Simulation summary

VMn$_4$Ru (C2); r²SCAN; bulk resistivity times mean free path along the axis where the product is largest: 24.6 ×10⁻¹⁶ Ω m²